r2SCAN run on NpTa4O12 (I4/mmm, #139) finished: absolute value of the spin moment μS at the Np site (SOC included) = 2.57 Bohr magnetons, net spin magnetic moment including spin–orbit interaction = 2.88 μB per formula unit
r2SCAN+U run on MnPtPuO6 (C2/c, #15) finished: absolute value of the spin moment μS at the Mn site (SOC included) = 3.44 Bohr magnetons, absolute value of the spin moment μS at the Pu site (SOC included) = 2.67 Bohr magnetons, net spin magnetic moment including spin–orbit interaction = 6.85 μB per formula unit